Simulation summary

Co3Si (P63/mmc) was studied in r²SCAN, where its net magnetization equals 0.99 μB per atom. SiB2CS2 (R3m) was studied in r²SCAN+rVV10, where its net magnetization equals 0.00 μB per atom. Ga3CrTe6 (P-31m) was studied in r²SCAN+rVV10 (remark: the magnetic order is undecided), where its net magnetization equals 0.00 μB per atom. Within r²SCAN, AuGeN (R3m) is found to have a net magnetization of 0.00 μB per atom. Li4Tl2BiSb (P63/mmc) was studied in r²SCAN+rVV10, where its net magnetization equals 0.00 μB per atom. Within r²SCAN, Sn2GeSi (P-1) is found to have a net magnetization of 0.00 μB per atom. Within r²SCAN, MnSi (P21/c) (remark: the magnetic order is undecided) is found to have a net magnetization of 0.96 μB per atom. As measured, MnSi (B20, P213) has a saturation moment per atom of 0.2 μB (spontaneous moment per Mn; helimagnetic in zero field). SrSnNbN3 (I4mm) was studied in r²SCAN, where its net magnetization equals 0.00 μB per atom. Within r²SCAN, MoMnRuIr5 (Amm2) is found to have a net magnetization of 0.00 μB per atom. La2VTe4 (P21/c) was studied in r²SCAN+rVV10, where its net magnetization equals 0.00 μB per atom. Li2BeCl4 (I-42m) was studied in r²SCAN, where its net magnetization equals 0.00 μB per atom. Within r²SCAN, VCrZn (P4/nmm) is found to have a net magnetization of 0.00 μB per atom.